Calculated properties

compound	symmetry	system	functional	remark	substitution energy [eV]
Ta₆VRu	I4/mmm, no. 139	Ru-site Fe (Fe_{Ru}), substituted fraction x = 1/4	r²SCAN	-	1.61
2H ε-GaSe	-	Se-site Au (Au_{Se}) (site 2 of 2), substituted fraction x = 1/16	HSE06+D3(BJ)	doubtful: it includes the strain energy of another functional's geometry	2.79
tetragonal LaVO₄	-	vanadium-site Se (Se_{V}), substituted fraction x = 1/8	GGA-PBEsol	-	7.93
Tl₅Te₂Br	I4/mcm, no. 140	Br-site S (S_{Br}), substituted fraction x = 1/4	GGA-PBEsol	-	1.30
ST12 Ge	-	substitutional Cd atom (Cd_{Ge}) (site 1 of 2), substituted fraction x = 1/48	r²SCAN	-	1.55
La2CuGa4Al3	C222	Sn substituting for Ga (site 2 of 3), 1 in 12	r2SCAN+SOC	-	0.89
cubic antiperovskite Ca₃GeO	Pm3̄m, no. 221	Ca-site Sc (Sc_{Ca}), substituted fraction x = 1/24	PET-OMat-S+D3(BJ) (machine-learned potential)	doubtful: the cell's symmetry or starting geometry may have kept it from a lower structure	0.52
Ba3BiO	R-3m	Si substituting for Bi, 1 in 7	MACE-MPA-0 (machine-learned potential)	-	1.52
LaRh6Sn4	P-6m2	In substituting for Sn (9-fold site), 1 in 12	HSE	-	1.00
Ba₂Pd₃AgIn₄	C222, no. 21	In-site Cd (Cd_{In}) (site 2 of 3), substituted fraction x = 1/12	GGA-PBEsol	-	0.35
2H-AlN	-	Al-site Nb (Nb_{Al}), substituted fraction x = 1/24	DFT-LDA	doubtful: it includes the strain energy of another functional's geometry	4.52
ScAu₃O₆	P1̄, no. 2	Au-site Pt (Pt_{Au}) (site 1 of 3), substituted fraction x = 1/9	PET-OMat-S+D3(BJ) (machine-learned potential)	-	-0.41
Hf₃Zr₄CN₆	P1, no. 1	N-site B (B_{N}) (site 1 of 6), substituted fraction x = 1/12	GGA-PBEsol	-	2.25
3R-CuInO₂	-	In-site Zn (Zn_{In}), substituted fraction x = 1/7	r²SCAN	-	1.11
ordered Hf₀.₃₇₅Zr₀.₆₂₅N	P1̄, no. 2	N-site S (S_{N}) (site 2 of 4), substituted fraction x = 1/16	HSE	doubtful: it includes the strain energy of another functional's geometry	2.41
Sr2PdNiAs4	Pm	Cu substituting for Pd, 1 in 4	HSE	-	0.92